Calculated properties

compound & symmetry & method & result \\
\hline
Ti2Nb2WRu3 & I4mm & r2SCAN & density 10.32 g/cm³; mean distance to the nearest neighbour 2.697 Å; lattice constant a 4.429 Å; lattice constant c 25.21 Å \\
Cd1 Hg1 S4 Tl4 & P2/m & PBEsol & density 7.865 g/cm³; mean distance to the nearest neighbour 2.588 Å; lattice constant a 5.970 Å; lattice constant b 3.897 Å; lattice constant c 11.42 Å; β of the conventional cell 91.02 ° \\
C4 Si1 Ti2 V1 & P3m1 & r2SCAN & density 3.868 g/cm³; mean distance to the nearest neighbour 1.944 Å; lattice constant a 3.240 Å; lattice constant c 10.52 Å; mean distance from the V site to its 4 nearest neighbours 1.961 Å \\
Ba2 Br1 I1 O4 Y2 & P4mm & HSE06 & density 5.104 g/cm³; mean distance to the nearest neighbour 2.569 Å; lattice constant a 4.108 Å; lattice constant c 27.89 Å; mean distance from the Ba site to its 4 nearest neighbours 2.528 Å \\